At the HSE06 ΔSCF on r2SCAN+rVV10 geometries level, a C atom (bonded to O and 2 C, and to O of the surface) of intact adsorbed hexafluoroacetylacetone (enol) on hydroxylated m-HfO2(-111) with 2.3 terminal OH, 2.3 bridging OH and 2.3 H2O per nm² (coverage 0.76 × 10¹⁴ cm⁻²) (remark: its lab check passed, but had no case like this; at best metastable, as a reacted form is lower; a bond of the surface opens) shows an E_B(C 1s) (adsorbate-free surface E_vac = 0, calibrated to one experimental line) of 293.59 eV.

According to PBEsol ΔSCF on r2SCAN+rVV10 geometries, a C atom (in a molecule with no bond to the surface; bonded to 3 H and N; one of 8 alike) of intact adsorbed Mo(NMe2)4 on α-cristobalite SiO2(101) with 4.9 Q³ silanols/nm² (coverage 0.61 × 10¹⁴ cm⁻²) (remark: its lab check passed, but had no case like this) has an E_B(C 1s) (adsorbate-free surface E_vac = 0, calibrated to one experimental line) of 290.60 eV.

At the HSE06 ΔSCF on r2SCAN+rVV10 geometries level, a C atom (bonded to 3 H and Al; one of 2 alike) of intact adsorbed AlMe2Cl on pristine p(2×2)-reconstructed Ge(100) with buckled dimers (coverage 0.78 × 10¹⁴ cm⁻²) (remark: its lab check passed, but had no case like this; at best metastable, as a reacted form is lower) shows an E_B(C 1s) (adsorbate-free surface E_vac = 0, calibrated to one experimental line) of 288.05 eV.

According to PBEsol ΔSCF on r2SCAN+rVV10 geometries, a C atom (in a molecule with no bond to the surface; bonded to 3 H and C; one of 6 alike) of intact adsorbed W(NtBu)2(NMe2)2 on hydroxylated α-Al2O3(0001), with 15.3 bridging OH per nm² (coverage 0.73 per nm²) (remark: its lab check passed, but had no case like this) has an E_B(C 1s) (adsorbate-free surface E_vac = 0, calibrated to one experimental line) of 289.09 eV.

According to PBEsol ΔSCF on r2SCAN+rVV10 geometries, a C atom (bonded to H, 2 C and Hf; one of 6 alike) of intact adsorbed HfCp2Me2 on pristine ruthenium (0001) substrate (coverage 0.99 × 10¹⁴ cm⁻²) (remark: its lab check passed, but had no case like this; partly dissociated, with a bond stretched by over 18%) has a C 1s core-level binding energy (CLBE, Fermi-level reference, aligned to one measured peak) of 284.55 eV.

At the r2SCAN ΔSCF on r2SCAN+rVV10 geometries level, a C atom (in C8H24HfN4; bonded to 3 H and N; C-N 1.44 Å; one of 6 alike) of reacted Hf(NMe2)4 (turned into C8H24ClHfN4 (with Cl from the slab, on Si)) on Si0.5Ge0.5(100)-(2×1), with one Cl on each dimer atom (coverage 0.82 per nm²) (remark: its lab check passed, but had no case like this; one random arrangement of the alloy; other products may be lower) shows an E_B(C 1s) (adsorbate-free surface E_vac = 0, calibrated to one experimental line) of 290.71 eV.

According to r2SCAN ΔSCF on r2SCAN+rVV10 geometries, a C atom (bonded to H, C and Co, and to Ir of the surface) of intact adsorbed dicobalt hexacarbonyl tert-butylacetylene on pristine iridium (111) substrate (coverage 0.63 × 10¹⁴ cm⁻²) (remark: its lab check passed, but had no case like this; partly dissociated, with a bond stretched by over 18%; at best metastable, as a reacted form is lower) has a C 1s core-level binding energy (CLBE, Fermi-level reference, aligned to one measured peak) of 283.41 eV.

According to PBEsol ΔSCF on r2SCAN+rVV10 geometries, a C atom (in C4F2; bonded to F and 2 C, and to Ta of the surface) of reacted hexafluorobutadiene (split into 4 × F (on Ta) and C4F2 (on Ta)) on pristine tantalum (110) substrate (coverage 0.81 × 10¹⁴ cm⁻²) (remark: its lab check passed, but had no case like this; other products may be lower) has a C 1s core-level binding energy (CLBE, Fermi-level reference, aligned to one measured peak) of 286.09 eV.

At the PBEsol ΔSCF on r2SCAN+rVV10 geometries level, a C atom (bonded to 2 F, and to O and Ti of the surface) of intact adsorbed CF2 on TiN(111) covered by 2/3 ML O + 1/3 ML OH, both on the N sites that continue the bulk lattice (coverage 1.08 × 10¹⁴ cm⁻²) (remark: its lab check passed, but had no case like this; an idealized termination; at best metastable, as a reacted form is lower) shows a C 1s core-level binding energy (CLBE, Fermi-level reference, aligned to one measured peak) of 288.79 eV.

At the r2SCAN ΔSCF on r2SCAN+rVV10 geometries level, a C atom (in C10H31N5Ta; bonded to 3 H and N; one of 10 alike) of reacted Ta(NMe2)5 (turned into C10H31N5Ta (with H from the slab, on O)) on hydroxylated monoclinic ZrO2 (-111) facet with 4.5 μ-OH groups per nm² (coverage 0.75 × 10¹⁴ cm⁻²) (remark: its lab check passed, but had no case like this; other products may be lower) shows an E_B(C 1s) (adsorbate-free surface E_vac = 0, calibrated to one experimental line) of 290.43 eV.

At the PBEsol ΔSCF on r2SCAN+rVV10 geometries level, a C atom (bonded to 3 H and O) of intact adsorbed MeOH on bare β-Ga2O3(010) (coverage 0.73 per nm²) (remark: its lab check passed, but had no case like this; the surface is metastable, as it has a lower form) shows an E_B(C 1s) (adsorbate-free surface E_vac = 0, calibrated to one experimental line) of 292.51 eV.

According to r2SCAN ΔSCF on r2SCAN+rVV10 geometries, a C atom (in C4H10AlO; bonded to H, O and 2 C) of the adsorbed product of the step AlMe2(OiPr) → AlMe(OiPr)* + Me* on pristine copper (111) substrate (coverage 1.14 × 10¹⁴ cm⁻²) (remark: its lab check passed, but had no case like this; the product may have lower forms) has a C 1s core-level binding energy (CLBE, Fermi-level reference, aligned to one measured peak) of 286.38 eV.

According to HSE06 ΔSCF on r2SCAN+rVV10 geometries, a C atom (bonded to H and 2 C; one of 5 alike) of intact adsorbed aniline on bare zinc-blende ZnS(110) (coverage 0.82 × 10¹⁴ cm⁻²) (remark: its lab check passed, but had no case like this) has an E_B(C 1s) (adsorbate-free surface E_vac = 0, calibrated to one experimental line) of 290.20 eV.

At the HSE06 ΔSCF on r2SCAN+rVV10 geometries level, a C atom (in C5H7O2, which has no bond to the surface; bonded to O and 2 C; one of 2 alike) of reacted acetylacetone (enol) (split into C5H7O2 (with no bond to the surface) and H (on N)) on β-Si3N4(10-10) surface with 4.5 NH2 and 4.5 NH groups per nm² (coverage 0.76 × 10¹⁴ cm⁻²) (remark: its lab check passed, but had no case like this; other products may be lower) shows an E_B(C 1s) (adsorbate-free surface E_vac = 0, calibrated to one experimental line) of 290.97 eV.

According to r2SCAN ΔSCF on r2SCAN+rVV10 geometries, a C atom (in CH3Ga; bonded to 3 H and Ga) of reacted GaMe3 (split into CH3Ga (on Ga and N) and 2 × CH3 (on Ga)) on bare GaN (10-10) substrate (coverage 1.01 × 10¹⁴ cm⁻²) (remark: its lab check passed, but had no case like this; other products may be lower) has an E_B(C 1s) (adsorbate-free surface E_vac = 0, calibrated to one experimental line) of 289.76 eV.

At the PBEsol ΔSCF on r2SCAN+rVV10 geometries level, a C atom (in C13H17HfO; bonded to 3 H and C; one of 2 alike) of reacted Hf(MeCp)2Me(OMe) (split into C13H17HfO (on O) and CH3 (on Cu)) on bare Cu2O (111) substrate (coverage 0.81 × 10¹⁴ cm⁻²) (remark: its lab check passed, but had no case like this; another termination may be more stable; the surface is metastable, as it has a lower form; includes a rearrangement of the slab; other products may be lower) shows an E_B(C 1s) (adsorbate-free surface E_vac = 0, calibrated to one experimental line) of 290.08 eV.

At the r2SCAN ΔSCF on r2SCAN+rVV10 geometries level, a C atom (bonded to H, 2 C and Co, and to Si of the surface) of intact adsorbed CoCp(CO)2 on bare NiSi(010), in the setting Pnma, whose b is the shortest axis (coverage 0.89 per nm²) (remark: its lab check passed, but had no case like this; the thin slab distorts; the surface is metastable, as it has a lower form; partly dissociated, with a bond stretched by over 18%) shows a C 1s core-level binding energy (CLBE, Fermi-level reference, aligned to one measured peak) of 283.93 eV.

According to RPBE ΔSCF on r2SCAN+rVV10 geometries, a C atom (bonded to H and 2 C, and to 2 W of the surface) of intact adsorbed benzaldehyde on bare W(110) (coverage 0.88 per nm²) (remark: its lab check passed, but had no case like this) has a C 1s core-level binding energy (CLBE, Fermi-level reference, aligned to one measured peak) of 284.63 eV.

According to HSE06 ΔSCF on r2SCAN+rVV10 geometries, a C atom (in C11H19O2Ti; bonded to 3 H and C; 2.1 Å above the adsorbate-free surface's top heavy atom; one of 2 alike) of the adsorbed product of the step O-Ti(C5Me5)(OMe)2* + H2O → O-Ti(C5Me5)(OH)(OMe)* + MeOH (earlier: Ti(C5Me5)(OMe)3 binds at O-H and loses OMe as MeOH) on hydroxylated anatase TiO2 (001) facet with 4.7 singly coordinated OH groups per nm² (coverage 0.78 × 10¹⁴ cm⁻²) (remark: its lab check passed, but had no case like this; the real surface's full reconstruction is left out; the product may have lower forms) has an E_B(C 1s) (adsorbate-free surface E_vac = 0, calibrated to one experimental line) of 290.60 eV.

According to PBEsol ΔSCF on r2SCAN+rVV10 geometries, a C atom (in C5H3F6O2; bonded to 3 F and C; one of 2 alike) of reacted hexafluoroacetylacetone (enol) (turned into C5H3F6O2 (with H from the slab, on Si)) on Si(110) surface with each outermost Si atom capped by one H atom (coverage 0.80 × 10¹⁴ cm⁻²) (remark: its lab check passed, but had no case like this; other products may be lower) has an E_B(C 1s) (adsorbate-free surface E_vac = 0, calibrated to one experimental line) of 296.77 eV.

At the PBEsol ΔSCF on r2SCAN+rVV10 geometries level, a C atom (in a molecule with no bond to the surface; bonded to 3 H and N; C-N 1.45 Å; one of 2 alike) of intact adsorbed Ta(NMe2)5 on bare NiAl(110) (coverage 1.08 per nm²) (remark: its lab check passed, but had no case like this; the hole is probably overscreened in this small cell; a charge-transfer final state, so the main line may lie higher) shows a C 1s core-level binding energy (CLBE, Fermi-level reference, aligned to one measured peak) of 286.44 eV.

At the PBEsol ΔSCF on r2SCAN+rVV10 geometries level, a C atom (bonded to 2 H, C and Al; one of 2 alike) of intact adsorbed AlEt3 on bare AlN (10-10) substrate (coverage 1.08 × 10¹⁴ cm⁻²) (remark: its lab check passed, but had no case like this; partly dissociated, with a bond stretched by over 18%; at best metastable, as a reacted form is lower) shows an E_B(C 1s) (adsorbate-free surface E_vac = 0, calibrated to one experimental line) of 288.69 eV.

At the r2SCAN ΔSCF on r2SCAN+rVV10 geometries level, a C atom (in CH3; bonded to 3 H, and to Al of the surface) of the adsorbed product of the step Pt(MeCp)Me3 → Pt(MeCp)Me2* + Me* on bare Al(111) (coverage 0.91 per nm²) (remark: its lab check passed, but had no case like this; the product may have lower forms) shows a C 1s core-level binding energy (CLBE, Fermi-level reference, aligned to one measured peak) of 283.07 eV.

According to RPBE ΔSCF on r2SCAN+rVV10 geometries, a C atom (in CO; bonded to O, and to Pt of the surface) of reacted Mo(CO)6 (split into C5MoO5 (on Pt) and CO (on Pt)) on pristine platinum (111) substrate (coverage 0.94 × 10¹⁴ cm⁻²) (remark: its lab check passed, but had no case like this; other products may be lower) has a C 1s core-level binding energy (CLBE, Fermi-level reference, aligned to one measured peak) of 286.43 eV.

According to r2SCAN ΔSCF on r2SCAN+rVV10 geometries, a C atom (bonded to 3 H and C) of intact adsorbed EtSH on bare 4H-SiC(11-20) (coverage 0.93 per nm²) (remark: its lab check passed, but had no case like this; at best metastable, as a reacted form is lower) has an E_B(C 1s) (adsorbate-free surface E_vac = 0, calibrated to one experimental line) of 290.68 eV, a carbon 1s core-electron binding energy shift (ΔCEBE) from the same level in the substrate of 2.88 eV, an initial-state component of the C 1s binding energy shift with respect to the substrate line of 0.99 eV and a final-state contribution to the C 1s core-level shift relative to the substrate peak of 1.89 eV.

According to HSE06 ΔSCF on r2SCAN+rVV10 geometries, a C atom (in C4H10AlO; bonded to 3 H and C; one of 2 alike) of the adsorbed product of the step O-H* + AlMe2(OiPr) → O-AlMe(OiPr)* + CH4 on hydroxylated wurtzite ZnO(0001), with 5.6 bridging OH per nm² (coverage 0.92 per nm²) (remark: its lab check passed, but had no case like this; the slab has an unscreened polarization field; the slab's own field lowers the top's lines by roughly 0.2 eV against the substrate's; the product may have lower forms) has an E_B(C 1s) (adsorbate-free surface E_vac = 0, calibrated to one experimental line) of 288.35 eV.